Simulation summary

When a Ga atom (bonded to 5 O; 3.36 Å from the defect) at an O vacancy (charge +2; the missing O was bonded to 2 Ga and 1 Zn; nearest metals Ga at 2.1 Å, Ga at 2.7 Å, Zn at 2.7 Å, Ga at 3.4 Å and Zn at 3.9 Å) in amorphous InGaZnO4 cooled from the melt at 270 K/ps is calculated with r2SCAN meta-GGA (remark: not checked against measurements; a learned potential made the glass; without the cell's charged background, about 0.2 eV higher per unit of positive charge; with the core hole its sign may differ), the Ga 1s binding energy shift without final-state effects, relative to the Ga average in the defect-free film is 0.18 eV and the change in the atom's initial-state Ga 1s binding energy on introducing the defect is 0.33 eV.